DFT results

When the protolytic cleavage of a ligand from Al(C2H5)3 by CH3C(O)OH yielding Al(CH3C(O)O)(C2H5)2 and C2H6 in the gas phase is calculated with r2SCAN-D4//ωB97X-D3(BJ), the molar reaction enthalpy Δ_rH at T = 298 K is -238.0 kJ/mol.

We ran r²SCAN on an O atom (bonded to 2 Ga and 1 Zn; 3.56 Å from the defect) at an O vacancy holding one H (charge +1; as H on metal; the missing O was bonded to 1 In and 2 Ga; nearest metals Ga at 1.8 Å, Ga at 2.2 Å, In at 3.3 Å, In at 3.4 Å and Ga at 3.5 Å) in amorphous InGaZnO_x (In/Ga/Zn molar ratio 1/2/1) (remark: such values missed their lab check; a learned potential made the glass) and found that its oxygen-17 quadrupolar coupling C_Q is 5.25 MHz and its electric-field-gradient (EFG) asymmetry η is 0.12.

When an O atom (bonded to 2 Ga and 1 Zn; 2.10 Å from the defect) at an O vacancy holding two H (charge +2; as one H on metal and a hydroxyl; the missing O was bonded to 2 Ga and 1 Zn; nearest metals Ga at 1.7 Å, Zn at 2.0 Å, Ga at 2.5 Å, Zn at 2.9 Å and Ga at 3.1 Å) in amorphous Ga-Zn oxide (Ga:Zn = 2:1) is calculated with LAK on r2SCAN geometries (remark: such values missed their lab check; a learned potential made the glass; includes a lasting rearrangement of the glass), the oxygen-17 quadrupolar coupling C_Q is 3.58 MHz.

When the complex formed by a cadmium substitutional on gallium and a fluorine substitutional on nitrogen in alpha-gallium(III) nitride (charge 0, spin 1/2, about C1 symmetry, nucleus: N with 4 Ga at 1.93 to 1.95 Å, 1.94 Å from the atom with the most spin, the higher in isotropic coupling's size of 2 such) is calculated with HSE (remark: this charge is never the stable one), the ¹⁴N isotropic hyperfine coupling constant is 34.8 MHz, the ¹⁴N anisotropic hyperfine constant b (A∥ = a + 2b) is 3.41 MHz, the ¹⁴N NQCC is -0.18 MHz, the EFG asymmetry (V_xx − V_yy)/V_zz is 0.88, the Voronoi spin population of the atom is 0.077 electrons and the spin-up minus spin-down s occupation in the atom's PAW sphere is 0.012 electrons.